Calculations on gaseous WF3(OH) (name: trifluoro(hydroxo)tungsten) with binary-encounter-Bethe (BEB) theory on Hartree-Fock orbitals with an ωB97M-V threshold (remark: not checked against measurements; Hartree-Fock's electronic state may differ from DFT's) yield a total cross section for ionization by electron impact at 70 eV of 7.96 Å², a total cross section for ionization by electron impact at 100 eV of 8.43 Å², a total cross section for ionization by electron impact at 200 eV of 7.63 Å², a total cross section for ionization by electron impact at 500 eV of 4.99 Å² and a total cross section for ionization by electron impact at 1000 eV of 3.17 Å².
With HSE06 hybrid DFT, we obtain for Si on Te's site in α-As2Te3 (space group C2/m) (on the 4i site with 3 As neighbours at a mean 2.82 Å, with the pure elements as reservoirs) (remark: a lower state may be missing; not checked against measurements) a ΔHf (EF = E_VBM + Eg/2) of 1.24 eV, a thermodynamically stable charge state at EF = E_VBM + Eg/2 of -2 e, a defect formation energy at the valence band maximum (q = 0) of 1.40 eV and a defect formation energy at the valence band maximum (q = -2) of 2.00 eV.
With r2SCAN+rVV10//rev-vdW-DF2, we obtain for solid Ti(C7H9N)Br4 (C7H9N has SMILES Cc1cccc(C)n1) (molecular C2 phase with a 2-formula-unit primitive cell) (remark: the same calculation in rev-vdW-DF2 missed its lab check on differences between like compounds) a vibrationless sublimation energy Δ_subE at 0 K of 122.0 kJ mol⁻¹ and a molar sublimation enthalpy Δ_subH_m(298 K) of 117.8 kJ mol⁻¹.
Calculations on GaN (wurtzite), Gd content 16.7% of cation sites ((0001) film, +1% biaxial strain, Ga₄₀Gd₈N₄₈ SQS cell, homogeneous polarization switching via the h-BN-like structure) with GGA-PBEsol (remark: the same calculation in r2SCAN+rVV10 missed its lab check; real films switch at far lower fields) yield an intrinsic Ec from the steepest slope of the path (forward) of 32.6 MV/cm and an intrinsic switching field from the maximum slope of the energy path, backward of 32.8 MV/cm.